Computed values

Within RPBE on rescaled PBEsol geometries, the step edge parallel to [001] between (110) terraces of NiAl [Pm-3m] (1 ML step without reconstruction, from vicinal (430) (w_terrace = 14.2 Å), 2nd most stable step-edge termination at mid-range μ in PBEsol, CN_min = 8 (Ni), ΔN_Al = −0.5 per period referenced to bulk and terraces) (remark: such dipoles came out smaller than the few measured ones) is found to have a step dipole moment per period (positive if it lowers the work function) of 0.132 D. Within PBEsol, the step edge parallel to [001] between (110) terraces of WSi2 (C11b structure, unreconstructed, one layer high, from the vicinal (210) surface with terraces 6.8 Å wide) (remark: such dipoles came out smaller than the few measured ones) is found to have a step dipole moment per period (positive if it lowers the work function) of -0.489 D.